Calculated properties

compound & space group & functional & magnetic moment per atom [μB/atom] \\
\hline
K2IBr & R-3m & PBE & 0.0 \\